Simulation summary

epsilon-Ti2N, dilute O_{N} by r2SCAN -> E_sol at the solubility limit 0.08 eV, solute relaxation volume -0.3 Å³ per solute atom
monoclinic Ca4Ni3C5 (C2/m, #12), dilute Al dopant by r2SCAN (remark: it replaces Ni) -> E_sol at the solubility limit 1.13 eV, solute relaxation volume 7.0 Å³ per solute atom
orthorhombic AgAu2 (Immm, #71), dilute Sn dopant by r2SCAN (remark: it replaces Ag) -> E_sol at the solubility limit 0.38 eV, solute relaxation volume 5.3 Å³ per solute atom
Pu2C3-type Y2C3, dilute Si dopant by r2SCAN (remark: it replaces C) -> E_sol at the solubility limit 2.07 eV, solute relaxation volume 13.2 Å³ per solute atom, maximum binding energy between the solute and a neighbouring vacancy 2.57 eV
inverse perovskite Sc3InN, dilute Pd dopant by r2SCAN (remark: it replaces In) -> E_sol at the solubility limit 0.01 eV, solute relaxation volume -4.5 Å³ per solute atom
hexagonal Mn3Sn (P63/mmc, #194), dilute As dopant by r2SCAN (remark: it replaces Sn) -> E_sol at the solubility limit 0.88 eV, solute relaxation volume -6.2 Å³ per solute atom
Yb5Pb3 (P63/mcm), dilute S solute by r2SCAN (remark: it replaces Pb) -> E_sol at the solubility limit 1.48 eV, solute relaxation volume -15.0 Å³ per solute atom
EuCo2As2 (I4/mmm), dilute Cr solute by r2SCAN (remark: it replaces Co) -> E_sol at the solubility limit 0.38 eV, solute relaxation volume 4.7 Å³ per solute atom, solute magnetic moment -2.9 μ_B
rock-salt TaC, dilute Rh dopant by r2SCAN (remark: it replaces Ta) -> E_sol at the solubility limit 2.98 eV, solute relaxation volume -0.8 Å³ per solute atom
tetragonal TiAl3 (I4/mmm, #139), dilute In dopant by r2SCAN (remark: it replaces Al) -> E_sol at the solubility limit 0.41 eV, solute relaxation volume 6.6 Å³ per solute atom
cubic ScB12, dilute Ca_{Sc} by r2SCAN -> E_sol at the solubility limit 1.37 eV, solute relaxation volume 4.0 Å³ per solute atom, maximum binding energy between the solute and a neighbouring vacancy -0.07 eV
Hf3AlN (Cmcm), dilute O solute on N's site by r2SCAN -> E_sol at the solubility limit 0.24 eV, solute relaxation volume -0.5 Å³ per solute atom
monoclinic NiPd3Si4 (P21/m, #11), dilute B_{Si} by r2SCAN -> E_sol at the solubility limit 1.47 eV, solute relaxation volume -5.9 Å³ per solute atom
tetragonal MgPd5P (P4/mmm, #123), dilute Pt dopant by r2SCAN (remark: it replaces Pd) -> E_sol at the solubility limit -0.06 eV, solute relaxation volume 0.2 Å³ per solute atom
monoclinic CoNi3Si4 (P21/m, #11), dilute P dopant by r2SCAN (remark: it replaces Si) -> E_sol at the solubility limit -0.02 eV, solute relaxation volume -0.6 Å³ per solute atom
hexagonal Mo2Ga2C (P63/mmc, #194), dilute Cu dopant by r2SCAN (remark: it replaces Ga) -> E_sol at the solubility limit 1.44 eV, solute relaxation volume -4.2 Å³ per solute atom
tetragonal CaPd2P2 (I4/mmm, #139), dilute Al dopant by r2SCAN (remark: it replaces P) -> E_sol at the solubility limit 0.90 eV, solute relaxation volume 4.9 Å³ per solute atom
cubic ScZrMo4 (F-43m, #216), dilute Si dopant by r2SCAN (remark: it replaces Mo) -> E_sol at the solubility limit 0.94 eV, solute relaxation volume -3.5 Å³ per solute atom
hexagonal PrPdZn (P-62m, #189), dilute Ir dopant by r2SCAN (remark: it replaces Pd) -> E_sol at the solubility limit -0.14 eV, solute relaxation volume -2.0 Å³ per solute atom
cubic CaAu3Ga (Pa-3, #205), dilute Mn dopant by r2SCAN (remark: it replaces Ca) -> E_sol at the solubility limit 0.31 eV, solute relaxation volume -3.9 Å³ per solute atom, solute magnetic moment 4.5 μ_B
SrPd2Sb2 (P4/nmm), dilute Ga solute by r2SCAN (remark: it replaces Sb) -> E_sol at the solubility limit 0.23 eV, solute relaxation volume -9.8 Å³ per solute atom
tetragonal Ti6C2O (P42/mnm, #136), dilute Si dopant by r2SCAN (remark: it replaces C) -> E_sol at the solubility limit 2.97 eV, solute relaxation volume 15.2 Å³ per solute atom
orthorhombic LaIrIn2 (Cmcm, #63), dilute Al dopant by r2SCAN (remark: it replaces In) -> E_sol at the solubility limit 0.66 eV, solute relaxation volume -5.2 Å³ per solute atom
LaRhSn2 (Cmcm), dilute Zr solute by r2SCAN (remark: it replaces Sn) -> E_sol at the solubility limit 0.31 eV, solute relaxation volume 2.1 Å³ per solute atom